Relaxed structures from a DFT study of HfBr3 adsorbed on Hf/N-terminated HfN(100)

They can include metastable forms and reference structures, such as a clean host or a free molecule. Learned potentials proposed many of the starting structures, and made any amorphous part.

A slab (Br3Hf41N40, net moment 0.8 μB), relaxed in rev-vdW-DF2 with the first 40 atoms held:
84
Lattice="10.1277 0 0 0 10.1277 0 0 0 25" pbc="T T F"
N 0.01 0 6
Hf 5.074 0 6
N 3.048 1.013 6
Hf 8.112 1.013 6
Hf 1.023 2.026 6
N 6.087 2.026 6
Hf 4.061 3.038 6
N 9.125 3.038 6
N 2.035 4.051 6
Hf 7.099 4.051 6
Hf 0.01 5.064 6
N 5.074 5.064 6
Hf 3.048 6.077 6
N 8.112 6.077 6
N 1.023 7.089 6
Hf 6.087 7.089 6
N 4.061 8.102 6
Hf 9.125 8.102 6
Hf 2.035 9.115 6
N 7.099 9.115 6
Hf 0.01 0 8.265
N 5.074 0 8.265
Hf 3.048 1.013 8.265
N 8.112 1.013 8.265
N 1.023 2.026 8.265
Hf 6.087 2.026 8.265
N 4.061 3.038 8.265
Hf 9.125 3.038 8.265
Hf 2.035 4.051 8.265
N 7.099 4.051 8.265
N 0.01 5.064 8.265
Hf 5.074 5.064 8.265
N 3.048 6.077 8.265
Hf 8.112 6.077 8.265
Hf 1.023 7.089 8.265
N 6.087 7.089 8.265
Hf 4.061 8.102 8.265
N 9.125 8.102 8.265
N 2.035 9.115 8.265
Hf 7.099 9.115 8.265
Hf 8.122 1.026 10.515
Hf 1.014 2.055 10.521
Hf 4.043 3.051 10.515
Hf 7.124 4.06 10.518
Hf 3.02 6.07 10.522
Hf 6.094 7.082 10.517
Hf 9.129 8.074 10.518
Hf 2.027 9.101 10.519
Hf 5.074 10.125 10.52
N 0.01 0.002 10.565
N 3.043 1.013 10.563
N 6.082 2.032 10.559
N 9.126 3.04 10.562
N 2.036 4.054 10.567
N 5.073 5.064 10.569
N 8.115 6.072 10.579
N 1.019 7.089 10.565
N 4.058 8.096 10.561
N 7.107 9.115 10.56
Hf 0.015 5.06 10.663
Hf 3.054 1.009 12.701
Hf 6.082 2.02 12.697
Hf 5.066 5.062 12.707
Hf 4.069 8.109 12.702
Hf 7.089 9.125 12.701
Hf 0.007 10.126 12.699
N 5.07 0.003 12.845
N 8.097 0.982 12.796
N 1.031 1.996 12.787
N 4.093 3.024 12.789
Hf 9.096 3.001 12.818
Hf 2.071 4.034 12.843
N 7.06 4.044 12.78
N 3.074 6.089 12.79
Hf 8.062 6.101 12.823
Hf 1.037 7.133 12.821
N 6.073 7.094 12.845
N 9.106 8.135 12.78
N 2.047 9.147 12.798
N 0.009 5.063 12.855
Hf 10.1 5.081 14.959
Br 8.839 2.872 15.601
Br 2.334 3.896 15.59
Br 0.978 7.416 15.605
